{"formula": "TaCoSi", "sg": "#216", "xc": "DD-r²SCANH with spin-orbit coupling", "theoretical band gap [eV]": 1.56}
{"formula": "ScZr", "sg": "#187", "xc": "DFT (r2SCAN)", "rms Fermi velocity [10⁵ m/s]": 2.86, "ħω_p,a [eV]": 3.38, "unscreened plasma frequency along b [eV]": 3.38, "plasma energy along the c direction [eV]": 3.20}
{"formula": "Fe₃Ni", "sg": "#223", "xc": "DFT (PBEsol)", "phonon-limited electrical resistivity at 300 K in the lowest-resistivity direction [μΩ cm]": 13.16, "average phonon-limited current spin polarization [%]": 92, "magnitude of the mean spin polarization P of the phonon-limited conductivity [%]": 92, "highest spin polarisation of the phonon-limited conductivity along any direction [%]": 92}
{"formula": "PbSn2GeTe4", "sg": "Cm", "case": "temperature: 600, carriers: electrons, doping: 19", "xc": "phonons at Γ and the response to a field (r²SCAN+rVV10)", "low-frequency dielectric constant used as input to AMSET": 166.6, "effective phonon energy for polar optical scattering [meV]": 16}
{"formula": "anti-NiAs-type rhodium monoboride", "xc": "DFT (r2SCAN)", "fully quasi-harmonic mean linear thermal expansivity at T = 300 K computed with r2SCAN [×10⁻⁶ K⁻¹]": 8.3, "percentage of the positive CTE contribution offset by negative-Grüneisen modes at 300 K (r2SCAN) [%]": 0.00, "mean linear CTE (300–1000 K) mismatch with 8 × 10⁻⁶/K (r2SCAN) [×10⁻⁶ K⁻¹]": 1.3}
{"formula": "Ba₃CeTe₇", "sg": "#44", "case": "temperature: 600, bands: hse06, carriers: holes, doping: 19", "xc": "phonons at Γ and the response to a field (r²SCAN+rVV10)", "low-frequency dielectric constant used as input to AMSET": 17.2, "effective phonon energy for polar optical scattering [meV]": 15}
{"formula": "inverse perovskite Ca₃TlN", "xc": "DFT (r2SCAN)", "modulus of rigidity [GPa]": 38, "tensile modulus [GPa]": 92}
{"formula": "CuSbTe2", "sg": "P3m1", "xc": "hybrid DFT (HSE06)", "theoretical band gap [eV]": 0.81}
{"formula": "Fe4RuSi5", "sg": "R-3m", "case": "(10-17) surface, no spin", "xc": "DFT (PBEsol)", "surface formation energy [J m⁻²]": 2.16}
{"formula": "AlTi₄N₅", "sg": "#156", "xc": "DFT (r2SCAN)", "bulk modulus K [GPa]": 263}
{"formula": "GeSi₄O₂S₄", "sg": "#119", "case": "carriers: both", "xc": "PBEsol, with HSE06's band energies", "acoustic phonon contribution to electron resistivity (to the nearest 5%) [%]": 5, "electron density-of-states effective mass (HSE06) [m₀]": 0.80, "hole mobility along the highest-mobility axis (full matrix elements) [cm² V⁻¹ s⁻¹]": 36, "basal-plane hole mobility (tetragonal, trigonal or hexagonal crystal) [cm² V⁻¹ s⁻¹]": 36, "mobility of holes in the c direction for tetragonal, trigonal or hexagonal symmetry [cm² V⁻¹ s⁻¹]": 4, "weighted hole mobility μ(m*_DOS/m_e)^(3/2) [cm² V⁻¹ s⁻¹]": 47}
{"formula": "BaRe₂Os₂B₄", "sg": "#81", "xc": "DFT (r2SCAN)", "crystal density [g cm⁻³]": 12.85, "energy relative to competing phases [meV atom⁻¹]": 160, "crystal binding energy relative to isolated atoms [eV atom⁻¹]": 6.62, "N(E_F) [per eV per atom]": 0.34}
{"formula": "Li3Mg2ZnAs3", "sg": "I-4m2", "case": "bands: hse06, direction: fastest, kelvin: 300, field: 100, length: 50", "xc": "ensemble Monte Carlo (on r²SCAN's valleys corrected by HSE06)", "maximum electron drift velocity [10⁷ cm/s]": 1.27, "field required for 90% of maximum electron velocity [kV/cm]": 80, "(v_peak − v_d(2E_peak))/v_peak for electrons [%]": 18, "electron drift velocity at 100 kV/cm [10⁷ cm/s]": 1.25, "electron ⟨E⟩ at 100 kV/cm [eV]": 0.191, "average electron transit velocity for the first 50 nm traveled in a 100 kV/cm field [10⁷ cm/s]": 1.26}
{"formula": "Co₅Te₈", "sg": "#164", "xc": "DFT (r2SCAN)", "bulk modulus K [GPa]": 63}
{"formula": "scandium dioxide (ScO₂)", "sg": "#12", "xc": "DFT (r2SCAN)", "ΔE_f [eV atom⁻¹]": -3.14}
{"formula": "Sr₄PtAs₂", "sg": "#122", "xc": "DFT (r2SCAN)", "volume [Å³/atom]": 29.6}
{"formula": "Zn₂SiS₂", "sg": "#160", "case": "(112̄0) face", "xc": "DFT (r2SCAN)", "ionization potential [eV]": 5.29}
{"formula": "Bi₂Sb₂Te₃", "sg": "#166", "xc": "r²SCAN+rVV10", "magnetic moment per atom [Bohr magnetons per atom]": 0.00}
{"formula": "Y2Th2N3", "sg": "R-3m", "xc": "DFT (r2SCAN)", "crystal density [g cm⁻³]": 8.53, "energy relative to competing phases [meV atom⁻¹]": 110, "crystal binding energy relative to isolated atoms [eV atom⁻¹]": 6.44, "N(E_F) [per eV per atom]": 0.51}
{"formula": "MnFeN2", "sg": "P-4m2", "case": "(100) surface", "xc": "DFT (r2SCAN)", "surface formation energy [J m⁻²]": 1.49}
{"formula": "Al3Ti4Ta2NbO20", "sg": "Cm", "xc": "DFT (r2SCAN)", "volume [Å³/atom]": 10.4}
{"formula": "Ru₃IrSb₉Te₃", "sg": "#146", "xc": "DFT (r2SCAN)", "volume [Å³/atom]": 25.4}
{"formula": "LiVRhIn", "sg": "#216", "xc": "DFT (r2SCAN)", "volume [Å³/atom]": 14.7}
{"formula": "Ta₃Se₂", "sg": "#139", "xc": "r²SCAN+rVV10", "modulus of rigidity [GPa]": 46, "tensile modulus [GPa]": 116}